{"compound": "trirutile Ta2VO6", "system": "Ru_V defect, 1 in 4", "method": "SCAN+rVV10", "remark": "not the ground state", "net spin moment of the cell [μB]": 9, "largest spin moment on one atom [μB]": 2.446}
{"compound": "(11-20)-oriented Ga3AlP2Sb2 surface", "space_group": "P3m1", "system": "6.1 Å film", "method": "PET-OMAD-S (machine-learned potential)", "surface energy [J/m²]": 0.5}
{"compound": "Ca6CoNiMn2O12", "space_group": "R32", "method": "r2SCAN", "remark": "not the ground state", "net moment [μB per atom]": 0.5}
{"compound": "PtIn2", "space_group": "Fm-3m", "system": "(311) surface, 5.8 Å film", "method": "PBEsol", "work function [eV]": 4.4}
{"compound": "(10-10)-oriented Hf6ZnSn2 surface", "space_group": "P-62m", "system": "6.6 Å film", "method": "r2SCAN+SOC", "remark": "doubtful: it includes the strain energy of another functional's geometry", "surface energy [J/m²]": 2.0}
{"compound": "A15 W", "system": "Ag_W defect (14-fold site), 3.12% Ag", "method": "HSE06", "density of states within about 0.4 eV of the Fermi level [states/eV per atom]": 0.328}
{"compound": "Zr5ZnSn3", "space_group": "P6_3/mcm", "system": "Ga_Sn defect, 1 in 12", "method": "r2SCAN", "density of states within about 0.4 eV of the Fermi level [states/eV per atom]": 0.704}
{"compound": "KNa4I5", "space_group": "Immm", "system": "Ca_K defect, 1 in 5", "method": "r2SCAN+SOC", "remark": "doubtful: it includes the strain energy of another functional's geometry", "substitution energy [eV]": 1.7}
{"compound": "Hf2Ir", "space_group": "Fd-3m", "method": "r2SCAN", "energy of formation [eV per atom]": -0.8}
{"compound": "(100)-oriented NaAg4Cl5 surface", "space_group": "I4/mmm", "system": "7.7 Å film", "method": "PET-MAD-S 1.6+D3(BJ) (machine-learned potential)", "surface energy [J/m²]": 0.5}
{"compound": "Mo6MnTe6", "space_group": "C2/m", "system": "O_i[0] defect, 26-atom cell, from the pure elements", "method": "r2SCAN", "remark": "not the ground state; doubtful: it includes the strain energy of another functional's geometry", "defect formation energy [eV]": -0.2}
{"compound": "(110)-oriented SrHOI surface", "space_group": "Pnma", "system": "9.2 Å film", "method": "r2SCAN+rVV10", "electron affinity [eV]": 2.1}
{"compound": "(11-20)-oriented UHg2 surface", "space_group": "P6/mmm", "system": "10.1 Å film", "method": "r2SCAN", "density of states within about 0.2 eV of the Fermi level [states/eV per atom]": 0.909, "spin polarisation near the Fermi level [%]": 11.17, "largest spin moment on one atom [μB]": 3.157}
{"compound": "K2CuVSe4", "space_group": "Fddd", "system": "(100) surface, 5.5 Å film", "method": "HISS", "net moment [μB per atom]": 0.1}
{"compound": "(10-10)-oriented HfTa2Nb2 surface", "space_group": "R-3m", "system": "10.9 Å film", "method": "r2SCAN+SOC", "density of states within about 0.2 eV of the Fermi level [states/eV per atom]": 1.195}
{"compound": "Ba2BiNbO6", "space_group": "R3", "system": "Nb_Ba[0] defect (site 1 of 2), 30-atom cell, from the pure elements", "method": "SCAN+rVV10", "remark": "doubtful: it includes the strain energy of another functional's geometry", "defect formation energy [eV]": 2.1}
{"compound": "MoAl12", "space_group": "Im-3", "system": "Co substituting for Al, 8.33% Co", "method": "r2SCAN", "density of states within about 0.4 eV of the Fermi level [states/eV per atom]": 0.433}
{"compound": "(100)-oriented K2CuNbSe4 surface", "space_group": "Fddd", "system": "7.1 Å film", "method": "PBEsol", "remark": "doubtful: a missing or small moment may come from starting with too little spin, or none", "calculated band gap [eV]": 0.0}
{"compound": "InGa3AsPSb2", "space_group": "I2_12_12_1", "method": "LAK", "calculated band gap [eV]": 0.6}
{"compound": "GaAl2As2Sb", "space_group": "Imm2", "method": "HSE06", "calculated band gap [eV]": 1.6}
{"compound": "WNi3", "space_group": "Pm-3n", "method": "PBEsol", "Poisson's ratio (Hill average)": 0.403}
{"compound": "Cs2RbFeF6", "space_group": "Fm-3m", "method": "HSE06", "largest spin moment on one atom [μB]": 4.270}
{"compound": "Rb2SiH5F", "space_group": "I4mm", "system": "V_H[0] defect (site 1 of 2), 36-atom cell", "method": "HSE06", "calculated widest gap near the Fermi level [eV]": 1.849, "calculated gap between filled and empty levels [eV]": 1.754, "net spin moment of the cell [μB]": 1, "largest spin moment on one atom [μB]": 0.132}
{"compound": "(100)-oriented SrNi2Si2N surface", "space_group": "I4/mmm", "system": "9.5 Å film", "method": "PBEsol", "work function [eV]": 3.6}